Simulation summary

[r²SCAN] MoCrN4 (Pmmn), temperature: 300: phonon thermal conductivity κ_ph in the direction where it is highest, from the Boltzmann equation with r2SCAN at 300 K = 111.69 W/mK, r2SCAN-BTE orientationally averaged lattice thermal conductivity at 300 K in the isotopically pure limit = 119.56 W/mK, r2SCAN BTE 4ph share of heat-carrying phonon scattering at T = 300 K = 0.5 %, phonon mean free path at 50% cumulative lattice thermal conductivity at 300 K (BTE, r2SCAN) = 211.8 nm, lattice thermal conductivity κ_a at 300 K from r2SCAN BTE calculations = 104.99 W/mK, κ_ph(300 K) parallel to b from the Peierls–Boltzmann equation at the r²SCAN level = 111.69 W/mK
[r²SCAN] double perovskite WMgBa2O6, temperature: 300: phonon thermal conductivity κ_ph in the direction where it is highest, from the Boltzmann equation with r2SCAN at 300 K = 7.36 W/mK, r2SCAN-BTE orientationally averaged lattice thermal conductivity at 300 K in the isotopically pure limit = 7.45 W/mK, r2SCAN BTE 4ph share of heat-carrying phonon scattering at T = 300 K = 6.0 %, phonon mean free path at 50% cumulative lattice thermal conductivity at 300 K (BTE, r2SCAN) = 35.6 nm, lattice thermal conductivity κ_a at 300 K from r2SCAN BTE calculations = 7.36 W/mK, κ_ph(300 K) parallel to b from the Peierls–Boltzmann equation at the r²SCAN level = 7.36 W/mK
[r²SCAN] Ga12ZnO19 (R-3), temperature: 300: phonon thermal conductivity κ_ph in the direction where it is highest, from the Boltzmann equation with r2SCAN at 300 K = 7.28 W/mK, r2SCAN-BTE orientationally averaged lattice thermal conductivity at 300 K in the isotopically pure limit = 7.05 W/mK, r2SCAN BTE 4ph share of heat-carrying phonon scattering at T = 300 K = 14.6 %, phonon mean free path at 50% cumulative lattice thermal conductivity at 300 K (BTE, r2SCAN) = 64.2 nm, lattice thermal conductivity κ_a at 300 K from r2SCAN BTE calculations = 6.89 W/mK, κ_ph(300 K) parallel to b from the Peierls–Boltzmann equation at the r²SCAN level = 6.89 W/mK
[r2SCAN+rVV10] GaHgCsSe3 (C2/c), temperature: 300: phonon thermal conductivity κ_ph in the direction where it is highest, from the Boltzmann equation with r2SCAN at 300 K = 0.66 W/mK, r2SCAN-BTE orientationally averaged lattice thermal conductivity at 300 K in the isotopically pure limit = 0.54 W/mK, r2SCAN BTE 4ph share of heat-carrying phonon scattering at T = 300 K = 18.4 %, phonon mean free path at 50% cumulative lattice thermal conductivity at 300 K (BTE, r2SCAN) = 10.2 nm, lattice thermal conductivity κ_a at 300 K from r2SCAN BTE calculations = 0.66 W/mK, κ_ph(300 K) parallel to b from the Peierls–Boltzmann equation at the r²SCAN level = 0.66 W/mK
[r2SCAN+rVV10] Cs4GeSe4 (P-43n), temperature: 300: phonon thermal conductivity κ_ph in the direction where it is highest, from the Boltzmann equation with r2SCAN at 300 K = 0.42 W/mK, r2SCAN-BTE orientationally averaged lattice thermal conductivity at 300 K in the isotopically pure limit = 0.43 W/mK, r2SCAN BTE 4ph share of heat-carrying phonon scattering at T = 300 K = 7.1 %, phonon mean free path at 50% cumulative lattice thermal conductivity at 300 K (BTE, r2SCAN) = 19.1 nm, lattice thermal conductivity κ_a at 300 K from r2SCAN BTE calculations = 0.42 W/mK, κ_ph(300 K) parallel to b from the Peierls–Boltzmann equation at the r²SCAN level = 0.42 W/mK
[r²SCAN] rutile ZnF2, temperature: 300: phonon thermal conductivity κ_ph in the direction where it is highest, from the Boltzmann equation with r2SCAN at 300 K = 9.19 W/mK, r2SCAN-BTE orientationally averaged lattice thermal conductivity at 300 K in the isotopically pure limit = 7.79 W/mK, r2SCAN BTE 4ph share of heat-carrying phonon scattering at T = 300 K = 13.0 %, phonon mean free path at 50% cumulative lattice thermal conductivity at 300 K (BTE, r2SCAN) = 11.8 nm, lattice thermal conductivity κ_a at 300 K from r2SCAN BTE calculations = 6.96 W/mK, κ_ph(300 K) parallel to b from the Peierls–Boltzmann equation at the r²SCAN level = 6.96 W/mK
[r²SCAN] Al2SeO6 (Pnnm): phonon thermal conductivity κ_ph in the direction where it is highest, from the Boltzmann equation with r2SCAN at 300 K = 30.23 W/mK
[r²SCAN] Co2MgO4 (Fd-3m), temperature: 300, grain: 1000: phonon thermal conductivity κ_ph in the direction where it is highest, from the Boltzmann equation with r2SCAN at 300 K = 64.24 W/mK, r2SCAN-BTE orientationally averaged lattice thermal conductivity at 300 K in the isotopically pure limit = 65.01 W/mK, r2SCAN BTE 4ph share of heat-carrying phonon scattering at T = 300 K = 2.0 %, phonon mean free path at 50% cumulative lattice thermal conductivity at 300 K (BTE, r2SCAN) = 197.4 nm, lattice thermal conductivity κ_a at 300 K from r2SCAN BTE calculations = 64.24 W/mK, κ_ph(300 K) parallel to b from the Peierls–Boltzmann equation at the r²SCAN level = 64.24 W/mK
[r2SCAN+rVV10] Re12Tl3Rb6Cs3Te29Se (R3), temperature: 300: phonon thermal conductivity κ_ph in the direction where it is highest, from the Boltzmann equation with r2SCAN at 300 K = 0.20 W/mK, r2SCAN-BTE orientationally averaged lattice thermal conductivity at 300 K in the isotopically pure limit = 0.19 W/mK, r2SCAN BTE 4ph share of heat-carrying phonon scattering at T = 300 K = 22.0 %, phonon mean free path at 50% cumulative lattice thermal conductivity at 300 K (BTE, r2SCAN) = 22.4 nm, lattice thermal conductivity κ_a at 300 K from r2SCAN BTE calculations = 0.19 W/mK, κ_ph(300 K) parallel to b from the Peierls–Boltzmann equation at the r²SCAN level = 0.19 W/mK
[r²SCAN] TiTaIrPtGe2 (R3m): phonon thermal conductivity κ_ph in the direction where it is highest, from the Boltzmann equation with r2SCAN at 300 K = 23.12 W/mK
[r2SCAN+rVV10] Be3SiSb2Te2 (P-4m2), temperature: 300: phonon thermal conductivity κ_ph in the direction where it is highest, from the Boltzmann equation with r2SCAN at 300 K = 64.84 W/mK, r2SCAN-BTE orientationally averaged lattice thermal conductivity at 300 K in the isotopically pure limit = 78.46 W/mK, r2SCAN BTE 4ph share of heat-carrying phonon scattering at T = 300 K = 11.4 %, phonon mean free path at 50% cumulative lattice thermal conductivity at 300 K (BTE, r2SCAN) = 168.6 nm, lattice thermal conductivity κ_a at 300 K from r2SCAN BTE calculations = 64.84 W/mK, κ_ph(300 K) parallel to b from the Peierls–Boltzmann equation at the r²SCAN level = 64.84 W/mK
[r2SCAN+rVV10] Al7GaSb8 (F-43m), temperature: 300: phonon thermal conductivity κ_ph in the direction where it is highest, from the Boltzmann equation with r2SCAN at 300 K = 41.54 W/mK, r2SCAN-BTE orientationally averaged lattice thermal conductivity at 300 K in the isotopically pure limit = 42.50 W/mK, r2SCAN BTE 4ph share of heat-carrying phonon scattering at T = 300 K = 16.6 %, phonon mean free path at 50% cumulative lattice thermal conductivity at 300 K (BTE, r2SCAN) = 568.5 nm, lattice thermal conductivity κ_a at 300 K from r2SCAN BTE calculations = 41.54 W/mK, κ_ph(300 K) parallel to b from the Peierls–Boltzmann equation at the r²SCAN level = 41.54 W/mK
[r²SCAN] Pb3Sb4O9 (R3), temperature: 300: phonon thermal conductivity κ_ph in the direction where it is highest, from the Boltzmann equation with r2SCAN at 300 K = 0.51 W/mK, r2SCAN-BTE orientationally averaged lattice thermal conductivity at 300 K in the isotopically pure limit = 0.46 W/mK, r2SCAN BTE 4ph share of heat-carrying phonon scattering at T = 300 K = 20.5 %, phonon mean free path at 50% cumulative lattice thermal conductivity at 300 K (BTE, r2SCAN) = 4.9 nm, lattice thermal conductivity κ_a at 300 K from r2SCAN BTE calculations = 0.43 W/mK, κ_ph(300 K) parallel to b from the Peierls–Boltzmann equation at the r²SCAN level = 0.43 W/mK
[r²SCAN] ZnMg8N6 (P63/mcm): phonon thermal conductivity κ_ph in the direction where it is highest, from the Boltzmann equation with r2SCAN at 300 K = 8.66 W/mK
[r2SCAN+rVV10] Al2W3P2O8S6 (P321), temperature: 300: phonon thermal conductivity κ_ph in the direction where it is highest, from the Boltzmann equation with r2SCAN at 300 K = 31.52 W/mK, r2SCAN-BTE orientationally averaged lattice thermal conductivity at 300 K in the isotopically pure limit = 22.12 W/mK, r2SCAN BTE 4ph share of heat-carrying phonon scattering at T = 300 K = 18.7 %, phonon mean free path at 50% cumulative lattice thermal conductivity at 300 K (BTE, r2SCAN) = 144.1 nm, lattice thermal conductivity κ_a at 300 K from r2SCAN BTE calculations = 31.52 W/mK, κ_ph(300 K) parallel to b from the Peierls–Boltzmann equation at the r²SCAN level = 31.52 W/mK
[r2SCAN+rVV10] CoZnS2 (I-42d), temperature: 300 (remark: without scattering by spins): phonon thermal conductivity κ_ph in the direction where it is highest, from the Boltzmann equation with r2SCAN at 300 K = 36.75 W/mK, r2SCAN-BTE orientationally averaged lattice thermal conductivity at 300 K in the isotopically pure limit = 39.36 W/mK, lattice thermal conductivity κ_a at 300 K from r2SCAN BTE calculations = 36.27 W/mK, κ_ph(300 K) parallel to b from the Peierls–Boltzmann equation at the r²SCAN level = 36.27 W/mK, c-axis lattice thermal conductivity at 300 K from the Boltzmann transport equation with r2SCAN = 36.75 W/mK
[r2SCAN+rVV10] TaW2ReS8 (Pmmn), temperature: 300: phonon thermal conductivity κ_ph in the direction where it is highest, from the Boltzmann equation with r2SCAN at 300 K = 110.32 W/mK, r2SCAN-BTE orientationally averaged lattice thermal conductivity at 300 K in the isotopically pure limit = 83.80 W/mK, r2SCAN BTE 4ph share of heat-carrying phonon scattering at T = 300 K = 4.6 %, phonon mean free path at 50% cumulative lattice thermal conductivity at 300 K (BTE, r2SCAN) = 252.3 nm, lattice thermal conductivity κ_a at 300 K from r2SCAN BTE calculations = 110.32 W/mK, κ_ph(300 K) parallel to b from the Peierls–Boltzmann equation at the r²SCAN level = 3.52 W/mK
[r²SCAN] calcite LuBO3, temperature: 300: phonon thermal conductivity κ_ph in the direction where it is highest, from the Boltzmann equation with r2SCAN at 300 K = 9.42 W/mK, r2SCAN-BTE orientationally averaged lattice thermal conductivity at 300 K in the isotopically pure limit = 8.99 W/mK, r2SCAN BTE 4ph share of heat-carrying phonon scattering at T = 300 K = 5.0 %, phonon mean free path at 50% cumulative lattice thermal conductivity at 300 K (BTE, r2SCAN) = 51.1 nm, lattice thermal conductivity κ_a at 300 K from r2SCAN BTE calculations = 8.58 W/mK, κ_ph(300 K) parallel to b from the Peierls–Boltzmann equation at the r²SCAN level = 8.58 W/mK
[r2SCAN+rVV10] Hg2AsP3 (Pc), temperature: 300: phonon thermal conductivity κ_ph in the direction where it is highest, from the Boltzmann equation with r2SCAN at 300 K = 1.45 W/mK, r2SCAN-BTE orientationally averaged lattice thermal conductivity at 300 K in the isotopically pure limit = 1.23 W/mK, r2SCAN BTE 4ph share of heat-carrying phonon scattering at T = 300 K = 20.8 %, phonon mean free path at 50% cumulative lattice thermal conductivity at 300 K (BTE, r2SCAN) = 80.7 nm, lattice thermal conductivity κ_a at 300 K from r2SCAN BTE calculations = 1.43 W/mK, κ_ph(300 K) parallel to b from the Peierls–Boltzmann equation at the r²SCAN level = 0.98 W/mK
[r²SCAN] Mo6PbO12 (R-3), temperature: 300: phonon thermal conductivity κ_ph in the direction where it is highest, from the Boltzmann equation with r2SCAN at 300 K = 4.72 W/mK, r2SCAN-BTE orientationally averaged lattice thermal conductivity at 300 K in the isotopically pure limit = 3.38 W/mK, r2SCAN BTE 4ph share of heat-carrying phonon scattering at T = 300 K = 6.6 %, phonon mean free path at 50% cumulative lattice thermal conductivity at 300 K (BTE, r2SCAN) = 19.0 nm, lattice thermal conductivity κ_a at 300 K from r2SCAN BTE calculations = 2.68 W/mK, κ_ph(300 K) parallel to b from the Peierls–Boltzmann equation at the r²SCAN level = 2.68 W/mK
[r2SCAN+D4] WO2 (P63/mmc), temperature: 300: phonon thermal conductivity κ_ph in the direction where it is highest, from the Boltzmann equation with r2SCAN at 300 K = 263.14 W/mK, r2SCAN-BTE orientationally averaged lattice thermal conductivity at 300 K in the isotopically pure limit = 188.04 W/mK, r2SCAN BTE 4ph share of heat-carrying phonon scattering at T = 300 K = 1.4 %, phonon mean free path at 50% cumulative lattice thermal conductivity at 300 K (BTE, r2SCAN) = 238.3 nm, lattice thermal conductivity κ_a at 300 K from r2SCAN BTE calculations = 263.14 W/mK, κ_ph(300 K) parallel to b from the Peierls–Boltzmann equation at the r²SCAN level = 263.14 W/mK
[r2SCAN+rVV10] BaAu2SiTe4 (I222), temperature: 300: phonon thermal conductivity κ_ph in the direction where it is highest, from the Boltzmann equation with r2SCAN at 300 K = 0.73 W/mK, r2SCAN-BTE orientationally averaged lattice thermal conductivity at 300 K in the isotopically pure limit = 0.53 W/mK, r2SCAN BTE 4ph share of heat-carrying phonon scattering at T = 300 K = 26.3 %, phonon mean free path at 50% cumulative lattice thermal conductivity at 300 K (BTE, r2SCAN) = 4.7 nm, lattice thermal conductivity κ_a at 300 K from r2SCAN BTE calculations = 0.73 W/mK, κ_ph(300 K) parallel to b from the Peierls–Boltzmann equation at the r²SCAN level = 0.30 W/mK
[r²SCAN] phenacite (Be2SiO4), temperature: 300: phonon thermal conductivity κ_ph in the direction where it is highest, from the Boltzmann equation with r2SCAN at 300 K = 81.01 W/mK, r2SCAN-BTE orientationally averaged lattice thermal conductivity at 300 K in the isotopically pure limit = 61.08 W/mK, r2SCAN BTE 4ph share of heat-carrying phonon scattering at T = 300 K = 2.6 %, phonon mean free path at 50% cumulative lattice thermal conductivity at 300 K (BTE, r2SCAN) = 167.1 nm, lattice thermal conductivity κ_a at 300 K from r2SCAN BTE calculations = 50.35 W/mK, κ_ph(300 K) parallel to b from the Peierls–Boltzmann equation at the r²SCAN level = 50.35 W/mK
[r²SCAN] K2GaAlSn4 (P21), temperature: 300: phonon thermal conductivity κ_ph in the direction where it is highest, from the Boltzmann equation with r2SCAN at 300 K = 1.33 W/mK, r2SCAN-BTE orientationally averaged lattice thermal conductivity at 300 K in the isotopically pure limit = 1.24 W/mK, r2SCAN BTE 4ph share of heat-carrying phonon scattering at T = 300 K = 8.7 %, phonon mean free path at 50% cumulative lattice thermal conductivity at 300 K (BTE, r2SCAN) = 50.8 nm, lattice thermal conductivity κ_a at 300 K from r2SCAN BTE calculations = 1.06 W/mK, κ_ph(300 K) parallel to b from the Peierls–Boltzmann equation at the r²SCAN level = 1.33 W/mK